We ran CCSD(T)//PBE0-D3(BJ) on the gas-phase reaction GeF4 + H2S → GeF3(SH) + HF (remark: not checked against measurements; the barrier from the reactants' complex may be much higher) and found that its apparent enthalpy barrier of the single step at 298 K, relative to infinitely separated reactants is 96.7 kJ mol⁻¹.
We ran r²SCAN-D4//ωB97X-D3(BJ) on the gas-phase formation of SiHI2OCHO and H2 from SiH2I2 and HCOOH by protonolysis (remark: the same calculation in ωB97M-V missed its lab check on activation energies) and found that its singlet TS enthalpy relative to isolated reactants (T = 298 K) is 65.5 kJ mol⁻¹.
We ran ωB97M-V//PBE0-D3(BJ) on the gas-phase reaction Nb(NEt2)5 → Nb(NHEt)(NEt2)4 + C2H4 (remark: not checked against measurements) and found that its ΔH^‡(298 K), single step is 270.3 kJ mol⁻¹, its ΔG‡ (298 K, 1 bar), one step is 269 kJ mol⁻¹, its ΔG‡ (500 K, 1 bar), one step is 268 kJ mol⁻¹ and its ΔG‡ (700 K, 1 bar), one step is 267 kJ mol⁻¹.
When the gas-phase reaction Y(nPr)3 → YH(nPr)2 + propene is calculated with PBE0-D3(BJ) (remark: not checked against measurements; the saddle lies below the separated products), the ΔH^‡(298 K), single step is 66.8 kJ mol⁻¹ and the ΔS‡ (298 K, 1 bar), one step is 6 J/(mol K).
We ran PBE0-D3(BJ) on the gas-phase reaction Ge(iPr-amd)2 + H2O → Ge(OH)(iPr-amd) + HiPr-amd (iPr-amd: N,N'-diisopropylacetamidinato) (remark: not checked against measurements; the reactants first form a complex; the barrier from the reactants' complex may be much higher) and found that its apparent enthalpy barrier of the single step at 298 K, relative to infinitely separated reactants is -6.7 kJ mol⁻¹ and its entropy of activation at 298 K and 1 bar (elementary step, from separated reactants) is -158 J/(mol K).
We ran r²SCAN-D4//ωB97X-D3(BJ) on the exchange reaction TaI5(g) + SiH2Cl2(g) → TaHI4(g) + SiHCl2I(g) (remark: not checked against measurements) and found that its singlet TS enthalpy relative to isolated reactants (T = 298 K) is 66.3 kJ mol⁻¹.
We ran ωB97M(2)//PBE0-D3(BJ) on the gas-phase reaction AlH(CH3)F → Al(CH3) + HF (remark: the same calculation in ωB97M-V missed its lab check on main-group barriers) and found that its ΔH‡_298 (single step) is 331.0 kJ mol⁻¹.
When the gas-phase reaction GeH3Br → GeH2 + HBr is calculated with r²SCAN-D4//ωB97M-V (remark: not checked against measurements; the saddle lies below the separated products), the ΔH^‡(298 K), single step is 194.9 kJ mol⁻¹.
We ran r²SCAN-D4//PBE0-D3(BJ) on the gas-phase reaction Ta(vinyl)Cl4 → TaHCl4 + C2H2 (remark: not checked against measurements; the saddle lies below the separated products) and found that its ΔH^‡(298 K), single step is 176.9 kJ mol⁻¹.
We ran PBE0-D3(BJ) on the gas-phase reaction AlMe3 + NH3 → AlMe2(NH2) + CH4 (remark: not checked against measurements; the barrier from the reactants' complex may be much higher) and found that its apparent enthalpy barrier of the single step at 298 K, relative to infinitely separated reactants is 3.7 kJ mol⁻¹ and its entropy of activation at 298 K and 1 bar (elementary step, from separated reactants) is -155 J/(mol K).
We ran ωB97M(2)//PBE0-D3(BJ) on the gas-phase reaction HfEt(OMe)3 → HfH(OMe)3 + C2H4 (remark: not checked against measurements) and found that its ΔH^‡(298 K), single step is 150.9 kJ mol⁻¹.
We ran ωB97M-V//PBE0-D3(BJ) on the gas-phase reaction Al(NMe2)3 → AlH(NMe2)2 + MeN=CH2 (remark: not checked against measurements) and found that its ΔH^‡(298 K), single step is 181.4 kJ mol⁻¹, its ΔG‡ (298 K, 1 bar), one step is 177 kJ mol⁻¹, its ΔG‡ (500 K, 1 bar), one step is 176 kJ mol⁻¹ and its ΔG‡ (700 K, 1 bar), one step is 175 kJ mol⁻¹.
When the gas-phase reaction Si(CH3)3(N(C(CH3)(NCH3))(CH3)) → CH3NC(CH3)NCH2 + SiH(CH3)3 is calculated with CCSD(T)//PBE0-D3(BJ) (remark: the same calculation in ωB97M-V missed its lab check on main-group barriers), the ΔH‡_298 (single step) is 310.0 kJ mol⁻¹.
We ran ωB97M-V//ωB97X-D3(BJ) on the gas-phase formation of WO(HCOO)Cl3 and HCl from WOCl4 and HCOOH by protonolysis (remark: this method missed its lab check on activation energies; the saddle lies below the separated products) and found that its singlet TS enthalpy relative to isolated reactants (T = 298 K) is -12.8 kJ mol⁻¹.
When the gas-phase reaction HfCpCl3 + cyclo[CH2SiH2CH2SiH2] → Hf(CH2SiH2CH2SiH2Cl)CpCl2 (second reactant: a molecular model of a carbosilane ring of two Si; surface modeled: a low-k organosilicate) is calculated with PW6B95-D3(BJ)//ωB97X-D3(BJ) (remark: not checked against measurements; another of the model's groups binds in the highest saddle, which may lie too low), the singlet TS enthalpy relative to isolated reactants (T = 298 K) is 101.7 kJ mol⁻¹.
We ran ωB97M(2)//PBE0-D3(BJ) on the gas-phase reaction LaCp3 + H2O → LaCp2(OH) + CpH (remark: not checked against measurements; the saddle lies below the separated products; the barrier from the reactants' complex may be much higher) and found that its apparent enthalpy barrier of the single step at 298 K, relative to infinitely separated reactants is 36.2 kJ mol⁻¹.
When the gas-phase silylation SiH3N(CH3)2 + SiH2Cl2 → SiH3SiHCl2 + HN(CH3)2 is calculated with PBE0-D3(BJ)//ωB97X-D3(BJ) (remark: not checked against measurements), the singlet TS enthalpy relative to isolated reactants (T = 298 K) is 120.5 kJ mol⁻¹.
When the gas-phase reaction SiCl3OCH(CH2N(CH3)2)(CH3) → CH3N(CH3)CH2C(CH3)O + SiHCl3 is calculated with r²SCAN-D4//PBE0-D3(BJ) (remark: the same calculation in ωB97M-V missed its lab check on main-group barriers), the ΔH‡_298 (single step) is 234.9 kJ mol⁻¹.
When the gas-phase reaction PEt3 + H2O → PEt2(OH) + C2H6 is calculated with r²SCAN-D4//PBE0-D3(BJ) (remark: not checked against measurements; the barrier from the reactants' complex may be much higher), the apparent enthalpy barrier of the single step at 298 K, relative to infinitely separated reactants is 278.8 kJ mol⁻¹.
When the gas-phase reaction SnH3(NHtBu) → SnH3(NH2) + Me2C=CH2 is calculated with r²SCAN-D4//PBE0-D3(BJ) (remark: not checked against measurements), the ΔH^‡(298 K), single step is 251.5 kJ mol⁻¹.
When the gas-phase reaction Rh(C5Me5)(chd) + NH3 → Rh(NH2)(chd) + C5Me5H (chd: 1,3-cyclohexadiene) is calculated with ωB97M(2)//PBE0-D3(BJ) (remark: not checked against measurements; the saddle lies below the separated products; the barrier from the reactants' complex may be much higher), the apparent enthalpy barrier of the single step at 298 K, relative to infinitely separated reactants is 196.8 kJ mol⁻¹.
We ran r²SCAN-D4//PBE0-D3(BJ) on the gas-phase reaction Ti(NHtBu)4 → Ti(NH2)(NHtBu)3 + Me2C=CH2 (remark: not checked against measurements) and found that its ΔH^‡(298 K), single step is 249.8 kJ mol⁻¹.
When the gas-phase reaction MoOCl4 + B(OH)(OSiH3)2 → Mo(OB(OSiH3)2)(OH)Cl4 (second reactant: a molecular model of boron's hydroxyl; surface modeled: silica) is calculated with ωB97M-V//ωB97X-D3(BJ) (ωB97X-V for some structures) (remark: not checked against measurements), the singlet TS enthalpy relative to isolated reactants (T = 298 K) is 124.7 kJ mol⁻¹.
When the gas-phase silylation Ni(CH2CHCH2)Cp + SiH4 → Ni(SiH3)Cp + CH3CHCH2 is calculated with r²SCAN-D4//ωB97X-D3(BJ) (remark: not checked against measurements; the saddle lies below the separated products; part of the path wasn't followed, so the barrier may be higher), the singlet TS enthalpy relative to isolated reactants (T = 298 K) is 60.5 kJ mol⁻¹.
When the exchange reaction Pt(CH3)2(CO)2(g) + BH3(g) → PtH(CH3)(CO)2(g) + BH2CH3(g) is calculated with r²SCAN-D4//ωB97X-D3(BJ) (remark: not checked against measurements), the singlet TS enthalpy relative to isolated reactants (T = 298 K) is -5.4 kJ mol⁻¹.
We ran ωB97M(2)//PBE0-D3(BJ) on the gas-phase reaction GaMe2(OMe) → GaHMe2 + HCHO (remark: not checked against measurements; the saddle lies below the separated products) and found that its ΔH^‡(298 K), single step is 150.5 kJ mol⁻¹.
We ran r²SCAN-D4//ωB97X-D3(BJ) on the gas-phase oxidative addition Ru(acac)2(CO) + NH3 → RuH(acac)2(NH2)(CO) (acac: acetylacetonate) (remark: the same calculation in ωB97M-V missed its lab check on activation energies) and found that its singlet TS enthalpy relative to isolated reactants (T = 298 K) is 174.0 kJ mol⁻¹.
We ran PBE0-D3(BJ)//ωB97X-D3(BJ) on the gas-phase insertion GeH4 + SiCl2 → GeH3SiHCl2 (remark: the same calculation in ωB97M-V missed its lab check on activation energies) and found that its singlet TS enthalpy relative to isolated reactants (T = 298 K) is 61.8 kJ mol⁻¹.
We ran PBE0-D3(BJ) on the gas-phase reaction Al(CH3CH(CH2)CH3)2(EtCp) → Al(CH3CH(CH2)CH3)(EtCp)(CH3) + CH3CHCH2 (remark: the same calculation in ωB97M-V missed its lab check on main-group barriers; a bond opens before this saddle, over an unknown barrier) and found that its ΔH‡_298 (single step) is 176.5 kJ mol⁻¹ and its entropy of activation at 298 K and 1 bar for a single step is -8 J/(mol K).
When the gas-phase reaction H2O + Si(NH2)(OSiH3)3 → NH3 + Si(OH)(OSiH3)3 (second reactant: a molecular model of an amino group on oxide; surface modeled: silicon oxynitride) is calculated with PBE0-D3(BJ)//ωB97X-D3(BJ) (remark: not checked against measurements), the singlet TS enthalpy relative to isolated reactants (T = 298 K) is 80.0 kJ mol⁻¹.
We ran ωB97M-V//PBE0-D3(BJ) on the gas-phase reaction Ge(OtBu)4 + HF → GeF(OtBu)3 + tBuOH (remark: not checked against measurements; the barrier from the reactants' complex may be much higher) and found that its apparent enthalpy barrier of the single step at 298 K, relative to infinitely separated reactants is 37.2 kJ mol⁻¹, its Gibbs free energy of activation at 298 K and 1 bar (one step, relative to separated reactants) is 81 kJ mol⁻¹, its Gibbs free energy of activation at 500 K and 1 bar (one step, relative to separated reactants) is 111 kJ mol⁻¹ and its Gibbs free energy of activation at 700 K and 1 bar (one step, relative to separated reactants) is 140 kJ mol⁻¹.
When the gas-phase reaction SiH3(CH2tBu) → SiH2 + neopentane is calculated with PBE0-D3(BJ) (remark: the same calculation in ωB97M-V missed its lab check), the ΔH^‡(298 K), single step is 275.5 kJ mol⁻¹ and the ΔS‡ (298 K, 1 bar), one step is 6 J/(mol K).